First-principles data

Task: estimate the r²SCAN-D4//ωB97X-D3(BJ) result for electron-impact dissociative attachment of CClBr2I gas forming CClBrI and Br⁻ (remark: not checked against measurements).
Answer: thermodynamic threshold (T = 0 K) -1.27 eV

Q: What does r²SCAN+rVV10 give for the band of the bend of OH bonded to two Al (the highest in wavenumber of 3 such; one mode per cell) at the reacting site after the step O-H* + Hf(OMe)4 → O-Hf(OMe)3* + MeOH on surface-hydroxylated α-Al2O3(0001) with bridge-bonded OH at an areal density of 15.3 nm⁻² (1.4 nm² cell) (remark: not checked against measurements; the product may have lower forms)?
A: The surface-normal component of the infrared intensity per cell is 1.8 km/mol.

Task: estimate the ωB97X-D3(BJ) result for gaseous Os(OH)⁻ (quintet, anion of: hydroxoosmium).
Answer: vibrational zero-point energy 0.306 eV

Task: estimate the scalar-relativistic r²SCAN result for the N + Sr system (two neutral atoms in free space) (lowest electronic state found, classical scattering by the repulsive part of the potential, Sr striking N at rest, by laboratory energy) (remark: not checked against measurements).
Answer: nuclear stopping cross-section S_n(E) at E = 726 eV 444 eV Å², nuclear stopping cross-section S_n(E) at E = 2177 eV 792 eV Å², nuclear stopping cross-section S_n(E) at E = 7255 eV 1230 eV Å² and nuclear stopping cross-section S_n(E) at E = 21766 eV 1620 eV Å²

Q: What does optB88-vdW//r²SCAN+rVV10 give for the reaction O-H* + MoCl5 → O-MoCl4* + HCl at a full inhibitor layer of butanoic acid (bound by nPrCOOH + OH* → C4H7O2* + H2O; 3.4 per nm²) on amorphous SiO2 surface bearing 4.1 OH groups per nm² (1.45 nm² cell) (remark: not checked against measurements; one patch of a glass that a learned potential made; the separated products may be too high; the slab has a lower form)?
A: The overall reaction energy, separated reactants to separated products is 1.16 eV.

Q: What does r²SCAN+rVV10 give for an Al atom (in CH3AlCl; bonded to C and Cl, and to 3 N of the surface) of the adsorbed product of the step N-H* + AlMe2Cl → N-AlMeCl* + CH4 on NH2- and NH-covered beta-phase Si3N4(0001) (6.0 and 6.0 per nm², respectively) (coverage 0.67 per nm²) (remark: the product may have lower forms)?
A: The Al-C bond distance is 1.99 Å, the Al-Cl bond distance is 2.23 Å, the min. Al-N bond length (to surface) is 1.86 Å, the Al-N bond length to surface (max) is 2.24 Å and the height h above the top non-H atom of the adsorbate-free slab is 0.2 Å.

Task: estimate the HSE06 on r²SCAN geometries result for an In atom (bonded to 6 O; 3.23 Å from the defect) at interstitial H (charge +1; as a hydroxyl; nearest metals Ga at 2.3 Å, Ga at 2.4 Å, In at 2.6 Å, Ga at 3.0 Å and Ga at 3.0 Å) in a-InGaZnO4 obtained at a quenching rate of 3 K ps⁻¹ (remark: such values missed their lab check, which had only other elements; a learned potential made the glass; the sign means little, as η is near 1).
Answer: nuclear quadrupole interaction constant C_Q(¹¹⁵In) 250 MHz

Task: estimate the r²SCAN+rVV10 result for a free-standing ZrO2 slab (parent phase: polar orthorhombic Pca21, orientation: (111), cation layers: 5) (polar axis c, at -3% biaxial strain, with 1 × (OH⁻ added on the positive face and H⁺ added on the negative face) per 43 Å² cell) (remark: not checked against measurements).
Answer: σ_xx of the identically strained bulk (x ∥ 6.96 Å in-plane lattice vector, tensile > 0) -12.32 GPa, bulk in-plane stress normal to the 6.96 Å cell axis at the film's strain (negative if compressive) -14.20 GPa, absolute in-plane shear stress of the equally strained bulk along the 6.96 Å lattice vector 1.09 GPa, surface stress f along the 6.96 Å cell axis (f > 0 for tension) 5.79 N/m, surface stress perpendicular to the 6.96 Å cell edge (tensile positive) 3.23 N/m and magnitude of the surface shear stress along the 6.96 Å cell edge 0.16 N/m